Computed values

Crystal & Symmetry & System & Method & Result \\
\hline
Sc2AlN3 & Immm & -1% uniaxial strain along [001] & HSE06 & lattice parameter along the a axis 3.068 Å; cell parameter along the b axis 4.449 Å; lattice parameter c 9.094 Å; ρ$_{calc}$ 4.252 g/cm3; average nearest-neighbor distance ⟨d$_{NN}$⟩ 2.120 Å; minimum distance from N to its nearest neighbors 2.085 Å \\
MgP$_2$O$_6$ & C2/m & lattice parameters set to MgAs$_2$O$_6$ values & optB88-vdW & calculated lowest direct bandgap 4.429 eV \\
CsKCdO2 & C2/m & - & PBEsol & calculated electronic band gap 0.88 eV \\
V$_2$O & P-3m1 & - & LDA & wavenumber of the lowest-lying optical phonon at the Brillouin zone centre (negative if imaginary) 108.6 cm-1 \\
Mo$_8$Pd & I4/mmm & lattice parameters set to Nb$_8$Pd values & PBEsol & D(E) averaged from about 0.2 eV below to about 0.2 eV above E$_F$ 1.046 states/eV per atom \\
In3Al2As3Bi2 & R3m & - & r2SCAN & ρ$_{calc}$ 5.786 g/cm3; average nearest-neighbor distance ⟨d$_{NN}$⟩ 2.626 Å; lattice parameter along the a axis 4.378 Å; lattice parameter c 54.00 Å; average distance from the Bi site to its 4 nearest neighbors 2.781 Å \\
BaPdGe2 & R-3m & - & r2SCAN & D(E) averaged from about 0.2 eV below to about 0.2 eV above E$_F$ 0.340 states/eV per atom; average band velocity magnitude at E$_F$ 5.792 10⁵ m/s; direction-averaged Drude plasma frequency 3.956 eV; unscreened plasma energy in the basal plane 4.423 eV; intraband plasma energy for polarisation parallel to the c axis 2.796 eV; orientation-averaged ρλ product 21.30 10⁻¹⁶ Ω m² \\
Ta$_3$VC$_4$ & Pm-3m & - & r2SCAN+rVV10 & D(E) averaged from about 0.4 eV below to about 0.4 eV above E$_F$ 0.433 states/eV per atom \\